First-principles data

At the r2SCAN level, the point defect Al$_\text{Ge}$ in InGeO$_3$ in P$\bar{3}$1m, #162 (1 in 6) shows a total magnetic moment per cell of 1 μB and a largest on-site spin moment of 0.215 μB.
According to HSE06, a neutral Ag-on-Cu antisite in AgCu2 in Fd-3m (48-atom cell) has an electronic density of states near the Fermi level (within about 0.4 eV) of 0.230 states/eV per atom.
According to HSE06, a neutral Cr-on-Si antisite in Cr5MnSi2 in P-4m2 (32-atom cell, from the pure elements) (remark: doubtful: it includes the strain energy of another functional's geometry) has a formation energy of 3.46 eV.
At the PBEsol level, the point defect Ti$_\text{La}$ (site 1 of 2) in triclinic W$_2$La$_2$O$_9$ (1 in 4) shows a total magnetic moment per cell of 1 μB and a largest on-site spin moment of 0.464 μB.
According to LDA, the BiCa(10$\bar{1}$0) surface in P6$_3$/mmc, #194 (16.8 Å film) (remark: doubtful: it includes the strain energy of another functional's geometry) has a surface energy γ of 0.61 J m-2.
At the HSE06 level, the AlPtCa(100) surface in P4/nmm, #129 (10.5 Å film) (remark: doubtful: it includes the strain energy of another functional's geometry) shows a surface energy γ of 1.08 J m-2.
According to rVV10, a sheet of WSTe in R3m (4 layers) (remark: doubtful) has an IP of 3.58 eV.
According to PBEsol, the Pd$_2$MgAs(100) surface in Cmcm, #63 (8.3 Å film) has an E$_{vac}$ − E$_F$ of 4.37 eV.
According to MACE-MPA-0 (machine-learned potential), the point defect Co$_\text{Si}$ (site 3 of 4) in ordered Si$_{0.5}$Ge$_{0.5}$ in R3, #146 (1 in 24) has a substitution energy E$_{sub}$ of 1.41 eV.
At the optB86b-vdW level, the point defect Ir$_\text{Mg}$ (q = 0) (next to 3 Ir and 5 Rh) in Rh$_3$IrMg$_4$ in R$\bar{3}$m, #166 (32-atom cell, from the pure elements) (remark: doubtful: it includes the strain energy of another functional's geometry) shows a formation energy of 0.80 eV.
At the HSE12 level, the FeLaF$_6$(001) surface in Fm$\bar{3}$m, #225 (4.3 Å film) shows an E$_{vac}$ − E$_{CBM}$ of 3.81 eV.
At the PBEsol level, InAuTe$_4$ in P$\bar{1}$, #2 shows a bulk modulus of 50 GPa.